Calculated properties

Q: What does HSE06 give for a neutral Bi vacancy in RbGaBiH (P3m1) (36-atom cell) (remark: doubtful)?
A: The total spin magnetic moment of the cell is 0.500 μB and the max. atomic spin moment ms is 0.042 μB.

Task: estimate the WC result for a Pb dopant on an In site (Pb(In)) in Mn2InTaO6 (No. 146) (substitution level 1/4).
Answer: total spin magnetic moment of the cell 1 μB and max. atomic spin moment ms 4.265 μB

Q: What does PBEsol give for a Ge dopant on a P site (Ge(P)) (site 5 of 5) in Ba2P7Br (No. 11) (substitution level 1/28) (remark: doubtful)?
A: The total spin magnetic moment of the cell is 0.333 μB and the max. atomic spin moment ms is 0.063 μB.

Task: estimate the r2SCAN+D3(BJ) result for a neutral Li vacancy in LiAgCl2 (I-42d) (32-atom cell).
Answer: total spin magnetic moment of the cell 0.999 μB and max. atomic spin moment ms 0.132 μB

Q: What does r2SCAN give for a Mn dopant on a Rh site (Mn(Rh)) in HfRhNi2 (No. 123) (substitution level 1/8) (remark: doubtful: two programs disagree under PBEsol)?
A: The total spin magnetic moment of the cell is 7.572 μB.

Task: estimate the r2SCAN result for an Au dopant on a Pt site (Au(Pt)) in CrPtPd6 (No. 123) (substitution level 1/4) (remark: doubtful).
Answer: total spin magnetic moment of the cell 8.534 μB

Q: What does PBEsol give for an Al dopant on a Pb site (Al(Pb)) (site 1 of 2) in KNaPb2Br6 (No. 146) (substitution level 1/6) (remark: doubtful: the moment doesn't fit the electron count, so bands are partly filled on this k-mesh)?
A: The total spin magnetic moment of the cell is 0.778 μB and the max. atomic spin moment ms is 0.231 μB.

Q: What does LDA give for a W dopant on a Sb site (W(Sb)) (site 2 of 2) in GeSb2Te4 (No. 160) (substitution level 1/8) (remark: doubtful: the moment doesn't fit the electron count, so bands are partly filled on this k-mesh)?
A: The total spin magnetic moment of the cell is 2.869 μB and the max. atomic spin moment ms is 1.671 μB.